{"compound": "BaSr7Ge16", "space_group": "Pm", "method": "r2SCAN", "remark": "doubtful: it includes the strain energy of another functional's geometry", "energy of formation [eV per atom]": -0.5}